compound	space group	case	measured	method	remark	result
Al2NbTi3C2	P3m1	-	-	r²SCAN	-	magnetization M 0.00 Bohr magnetons per atom
HfGe	Pnma	(211) surface	-	r²SCAN	-	work function 3.90 eV
Cd3Te2Se	Imm2	-	-	HSE	-	calculated minimum direct band gap 1.41 eV
chalcopyrite CdGeP2	I-42d	-	density 4.48 g/cm³ (chalcopyrite)	r²SCAN	-	ρ 4.56 g/cm3; E_compound − E_competing phases -18 meV/atom; crystal binding energy relative to isolated atoms 3.10 eV atom⁻¹
B2 ScPt	Pm-3m	-	-	r²SCAN	-	ρ 11.23 g/cm3; E_compound − E_competing phases 14 meV/atom; DOS at E_F 0.54 per eV per atom
SrCaFeO3Cl	P4/nmm	-	-	r²SCAN	-	calculated minimum direct band gap 1.97 eV
Ba3Hg4Pb7	C2/m	-	-	r²SCAN	-	enthalpy of formation -0.44 eV atom⁻¹
LiScS2	R-3m	-	-	HSE	-	calculated minimum direct band gap 3.64 eV; ρ 2.71 g/cm3; E_compound − E_competing phases -79 meV/atom
Be4Ru(112) surface	Cmcm	-	-	r²SCAN	-	work function 4.84 eV
Mg2ZnTe3	Cmc21	-	-	r2SCAN with independent particles and HSE06's gap	-	V-number 10.1; polarization-dependent absorption edge shift 0.01 eV; ion-clamped dielectric constant within the independent-particle approximation (IPA) 5.78; maximum theoretical power conversion efficiency (PCE) of a solar absorber layer 500 nm thick 4.7 %; α at λ = 589 nm 0.00 per μm
SnZrTe4	Cmc21	-	-	HSE	-	calculated minimum direct band gap 0.84 eV
Ni2V2O7	P21/c	-	-	r2SCAN+U	the magnetic order is undecided	largest atomic magnetic moment 1.69 μB; magnetization 0.00 T; energy gain of the FM state over the most stable alternative spin configuration -3 meV per magnetic atom
zinc-blende BP	F-43m	-	-	r²SCAN	-	highest principal lattice thermal conductivity (LTC) at 300 K from an r2SCAN phonon BTE calculation 470.26 W/(m·K)
Sn3Te4	R-3m	-	-	Boltzmann equation in the hybrid HSE06+D3	relaxed again to a volume 9% smaller than its try's	proportion of κ_lat carried by interband phonon tunnelling at 300 K in HSE06 4.83 %; average frequency-normalised phonon broadening at 300 K at the HSE06 level 1.5 %
HgRb2AsI6	Fm-3m	-	-	r2SCAN+rVV10	-	ρ 4.94 g/cm3; E_compound − E_competing phases 72 meV/atom; crystal binding energy relative to isolated atoms 2.20 eV atom⁻¹; DOS at E_F 0.19 per eV per atom
Heusler AlTaNi2(331) surface	-	no spin	-	r²SCAN	-	work function 4.59 eV